First-principles data

Task: estimate the r²SCAN result for IrNi$_{8}$ [I4/mmm].
Answer: density of states within about 0.4 eV of the Fermi energy 1.121 states/eV per atom, spin polarisation near the Fermi level -67.41 % and maximum site-projected spin moment 0.924 μB

Q: What does r²SCAN+rVV10 give for neutral V$_\text{Fe}$ in FeCo$_{7}$ [Fm$\bar{3}$m] (32-atom cell, Fe-rich)?
A: The formation energy is 2.14 eV.

Task: estimate the r²SCAN+rVV10 result for Zr$_\text{La}$ in La$_{2}$Ir$_{3}$CoSi$_{4}$ [P$\bar{4}$m2] (1 in 6).
Answer: density of states within about 0.4 eV of the Fermi energy 0.432 states/eV per atom

Task: estimate the r²SCAN result for the Cd$_{4}$FeOSe$_{4}$ (100) surface [I$\bar{4}$] (18.1 Å film).
Answer: spin polarisation near the Fermi level -92.17 % and maximum site-projected spin moment 3.422 μB

Task: estimate the HSEsol result for Si$_\text{Cu}$ in 2H-YCuO$_{2}$ (12.5% Si).
Answer: calculated energy of the lowest unoccupied state relative to the highest occupied state 0.770 eV, total spin moment m$_{s}$ of the cell 1 μB and maximum site-projected spin moment 0.098 μB

Q: What does HSE06 give for the (110) surface of Fe2Co3Pt5 [P4/mmm] (5.7 Å film) (remark: doubtful: the cells may be in different spin or electronic states, so their differences needn't come from the stated change)?
A: The vacuum work function is 4.86 eV.

Task: estimate the r²SCAN result for the (110) surface of RhPd4Ni4 [I4/mmm] (11.2 Å film).
Answer: ⟨d$_{NN}$⟩ 2.537 angstrom, z$_{max}$ − z$_{min}$ of the slab's atomic positions 9.387 angstrom and separation of the closest pair of atoms 2.444 angstrom

Task: estimate the r²SCAN+SOC result for ScRh$_{6}$P$_{4}$ [P$\bar{6}$].
Answer: density of states within about 0.4 eV of the Fermi energy 0.446 states/eV per atom

Q: What does HSE06 give for HgTl$_{2}$SnI$_{4}$ [C2/m]?
A: The calculated bandgap is 2.33 eV.

Task: estimate the MS2 result for luzonite-type Al$_{0.25}$Ga$_{0.75}$As.
Answer: calculated bandgap 1.29 eV
Experiment gives Al0.25Ga0.75As (alloy, F-43m) a band gap of 1.81 eV (film, 300 K, direct, reflectivity).

Task: estimate the r²SCAN result for the PdCrO$_{4}$ (010) surface [Cmmm] (9.5 Å film).
Answer: surface energy σ 1.13 J/m²

Task: estimate the r²SCAN result for MgZrAl [P-62m].
Answer: calculated bandgap 0.00 eV